DFT results

crystal  symmetry  case  theory  remark  result
4H-SiC  -  substitutional Ge impurity at the Si site neighboring a substitutional Mg impurity at the Si site (Ge_Si–Mg_Si), on the hexagonal site of Si and the quasi-cubic site of Si, net spin 1 μB at charge -1 and 0 μB at charge -2  DD-r2SCAN  the pair isn't bound at some charges  E(-/2-) - E_VBM 1.37 eV; E_CBM - E(-/2-) 2.13 eV
(2×2)-O/Ru(0001) (0.25 ML, hcp hollow)  -  Ni atom (bonded to 4 C, and to 3 Ru of the surface) of intact adsorbed NiCp2, coverage 0.99 per nm²  PBEsol ΔSCF on r2SCAN+rVV10 geometries  its lab check passed, but had no case like this; partly dissociated, with a bond stretched by over 18%; its calibration, in a metal, may not carry over; less sure for a transition metal in a compound  Ni 2p3/2 core-level binding energy (CLBE, Fermi-level reference, aligned to one measured peak) 851.82 eV
zero-bias junction of FE HfO₂(001) (Pca2_1) with Ti-terminated TiN(111) on both sides  -  8 cation planes thick, rock-salt TiN strained to fit the film, abrupt single-domain model, polarization counted from cubic fluorite, with 1 O added for each outermost cation at its top interface  TASK on r2SCAN+rVV10 geometries  not checked against measurements; such voltages were far off in lab checks, mostly with the wrong sign  built-in potential V_bi (n-type Schottky barrier at the top electrode minus that at the bottom, at D = 0) -0.03 V
a shorted capacitor of tetragonal (P4mm) PbTiO3 (001) on SrO-ended SrRuO3(001) and under Al(001)  -  17 cation planes thick, ending in TiO2, cubic perovskite SrRuO3 and fcc Al strained to fit the film, abrupt single-domain model, polarized away from the top interface  PBEsol on r2SCAN+rVV10 geometries  the same calculation in HSE06 missed its lab check; an electrode reconstructed; carriers spilled into the film in r2SCAN+rVV10, so barriers and fields reflect a pinned band edge, not the interface  electron barrier height for polarization directed away from the interface -0.13 eV; electron barrier Φ_e at the interface with positive bound polarization charge -0.18 eV; Φ_p (P pointing away from the interface) 1.78 eV; p-type SBH (polarization into the interface) 1.84 eV
interstitial Sc in amorphous La₂O₃  -  charge +3, mean over cells  r2SCAN meta-GGA  not checked against measurements; a learned potential made the glass; a saddle is unconfirmed; a lower path may be missing; the glass settles at the lowest site, which raises the barrier  ΔE‡ for 10 Å migration from the lowest-energy site 8.69 eV
ordered In₀.₅Al₀.₅P  P-4m2  substitutional Fe impurity at the Al site (Fe_Al)  r2SCAN with HSE06 band edges  this method missed its lab check on levels  E_ZPL (electron capture, initial charge 0) 1.15 eV; reorganisation energy λ for electron capture by a centre of charge 0 0.14 eV; mean phonon energy E_ph for capture of an electron by the 0 charge state 35 meV; lower limit of the Huang-Rhys parameter for electron capture at q = 0 4.1; classical nonradiative multiphonon (NMP) barrier for electron capture in charge state 0 1.77 eV; luminescence band width at 300 K for capture of an electron by the defect with charge 0 0.22 eV
the gas-phase ligand exchange GaH2(CH3) + AlH3 → GaH3 + AlH2(CH3)  -  -  r2SCAN-D4//ωB97X-D3(BJ)  not checked against measurements; the saddle lies below the separated products  enthalpy of activation at 298 K (singlet pathway, from separated reactants) -57.1 kJ mol⁻¹
monoclinic HfO₂  P2₁/c  substitutional Mg impurity at the Hf site neighboring interstitial H (Mg_Hf–Hᵢ), net spin 0 μB at charge +1 and 1 μB at charge 0  HSE06 hybrid DFT  one charge is never the lowest (negative U); from an extrapolated curve; such values missed their lab check  lattice relaxation energy in charge state +1, starting from the relaxed structure of charge state 0 3.11 eV; lattice relaxation energy in charge state 0, starting from the relaxed structure of charge state +1 4.29 eV
reaction AlH3(N(CH3)3)* → AlH3* + N(CH3)3* on Al/Cu-terminated η2-CuAl(001) (axes b < c < a)  -  -  rev-vdW-DF2  this method missed its lab check; the saddle has no imaginary mode on a rigid slab  E_TS − E_IS, with the adsorbed reactant as initial state 1.35 eV; TS energy vs. gas-phase reactant -0.82 eV
O loss from CH₃C(O)₂CHC(CH₃)O* to give acac* + O* on Pt(111)  -  acac: acetylacetonate  r2SCAN+rVV10//rev-vdW-DF2  not checked against measurements  ΔE_rxn (species adsorbed separately) -0.34 eV
the reaction Mo(PF3)6* → Mo(PF3)5* + PF3* on Si-terminated Mo5Si3(110)  -  -  r2SCAN+rVV10//rev-vdW-DF2  this method puts whole depositions too far uphill  ΔE_rxn (species adsorbed separately) -1.07 eV
amorphous gallium-zinc oxide (2:1 Ga:Zn)  -  Ga atom (bonded to 4 O; 2.94 Å from the defect) at interstitial H (charge -1; as a hydroxyl; nearest metals Ga at 2.4 Å, Zn at 2.5 Å, Zn at 2.6 Å, Zn at 2.6 Å and Ga at 2.7 Å)  HSE06 on r2SCAN geometries  such values missed their lab check; a learned potential made the glass; metals trap two of the electrons; includes a lasting rearrangement of the glass  NQCC C_Q for Ga-71 15.7 MHz